First-principles data

HSE06 predicts that Hf2VIrO8 (Cmm2, No. 35) (fixed Hf2NbIrO8 cell) has a computed Eg (direct) of 1.268 eV.

r2SCAN predicts that SrZnGa2O5 (C2, No. 5) has a mean distance d_avg of the 3 nearest atoms from the Ga site of 1.847 Å.

r2SCAN gives Ba3Ti2O7 (Fmm2) (at 5 GPa) a static dielectric constant of 123.

PET-OMat-S (machine-learned potential) gives La2CuSiAl6 (P4mm, No. 99) an arithmetic mean of the Voigt and Reuss shear moduli of 38.14 GPa, a polycrystalline Young's modulus (Hill) of 98.22 GPa, a stiffness matrix element C11 of 115.9 GPa, a stiffness matrix element C12 of 48.66 GPa, a stiffness matrix element C13 of 61.18 GPa and a stiffness matrix element C33 of 122.1 GPa.

r2SCAN gives SrCaZn2Cl8 (I-4) (+5.4% shear strain between [001] and [110]) a wavenumber of the lowest-lying optical phonon at the Brillouin zone centre (negative if imaginary) of 61.50 1/cm, a mean high-frequency relative permittivity of 3.073 and a zero-frequency electronic refractive index (directional average) of 1.753.

PBEsol gives AgInSe2 (AISe) (R-3m, No. 166) (-0.75% uniaxial strain parallel to [1-100]) a N(E) within ~0.2 eV of EF of 0.375 states/eV per atom, an average vF of 4.675 10⁵ m/s, a strain energy Es of 0.261 meV/atom and a tension-positive uniaxial stress of -0.523 GPa.

mBEEF gives ZnLaPt2Al2 (P-3m1, No. 164) a volume of 19 Å^3/atom.

r2SCAN gives Sr2AuP (R-3m, No. 166) (remark: doubtful) a mh* (harmonic average over directions) of 0.722 m0.

MACE-MPA-0+D3(BJ) (machine-learned potential) predicts that SrCuP (F-43m) has a wavenumber of the lowest-lying optical phonon at the Brillouin zone centre (negative if imaginary) of 89.48 1/cm.

PET-OMAD-S (machine-learned potential) predicts that VNb (Cmmm) (remark: without LO-TO splitting) has a highest phonon wavenumber at q = 0 (without LO–TO splitting) of 222 1/cm.

PBEsol predicts that SrSbO3 (R-3, No. 148) (remark: doubtful: the cell is unstable against strain in DFT) has a stiffness matrix element C11 of 216.8 GPa, a stiffness matrix element C12 of 120.8 GPa, a stiffness matrix element C13 of 83.37 GPa, a stiffness matrix element C33 of 181.4 GPa and a stiffness matrix element C44 of -1.36 GPa.

r2SCAN gives ZrPd6Pt2 (Immm, No. 71) an average distance between Pd and its 12 nearest neighbours of 2.796 Å.